First-principles data

r2SCAN+rVV10 run on GaNi8Ti in P4/m (remark: the magnetic order is undecided) finished: largest atom-resolved magnetic moment = 0.43 μB, μ0M = 0.27 T, absolute DOS spin polarization at EF = 54 %, energy advantage of parallel spin alignment over the best alternative arrangement = 1.6 meV per magnetic atom
r2SCAN+U run on Ca2Fe3O7 in R3m finished: largest atom-resolved magnetic moment = 3.71 μB, μ0M = 0.00 T, energy advantage of parallel spin alignment over the best alternative arrangement = -272 meV per magnetic atom